With PBE0@PBE, we obtain for ordered Sn₀.₂Si₀.₈C (I-4, No. 82) a calculated widest gap near the Fermi level of 3.123 eV and a calculated gap between filled and empty levels of 3.123 eV.
With PBEsol0, we obtain for ordered Ge₀.₅Si₂.₅N₄ (I-4, No. 82) a calculated widest gap near the Fermi level of 5.808 eV and a calculated gap between filled and empty levels of 5.808 eV.